First-principles data

r2SCAN gives Zr7Zn (P4/mmm) an average Bader volume per Zr atom of 21.8 Å^3 and an average Bader volume per Zn atom of 23.3 Å^3.
r2SCAN gives V8Cr (I4/mmm) an average Bader volume per V atom of 13.0 Å^3 and an average Bader volume per Cr atom of 14.3 Å^3.
r2SCAN gives Ba4AmO5 (I4) an average Bader volume per Ba atom of 24.8 Å^3, an average Bader volume per Am atom of 21.9 Å^3 and an average Bader volume per O atom of 16.4 Å^3.
r²SCAN+U+rVV10 predicts that KCdVCl6 (Cc) has an average Bader volume per K atom of 21.5 Å^3, an average Bader volume per Cd atom of 15.9 Å^3, an average Bader volume per V atom of 9.4 Å^3 and an average Bader volume per Cl atom of 32.1 Å^3.
r²SCAN+rVV10 predicts that Cs2KNaSe2 (Ibam) has an average Bader volume per Cs atom of 41.5 Å^3, an average Bader volume per K atom of 21.2 Å^3, an average Bader volume per Na atom of 10.5 Å^3 and an average Bader volume per Se atom of 49.4 Å^3.
r2SCAN predicts that BaSi2P2 (P42mc) has an average Bader volume per Ba atom of 26.3 Å^3, an average Bader volume per Si atom of 15.5 Å^3 and an average Bader volume per P atom of 30.1 Å^3.
r2SCAN predicts that Mg2Ni2Ge (Immm) has an average Bader volume per Mg atom of 6.2 Å^3, an average Bader volume per Ni atom of 20.7 Å^3 and an average Bader volume per Ge atom of 21.9 Å^3.
r2SCAN predicts that YMg2Co (Cmcm) has an average Bader volume per Y atom of 19.7 Å^3, an average Bader volume per Mg atom of 11.7 Å^3 and an average Bader volume per Co atom of 41.3 Å^3.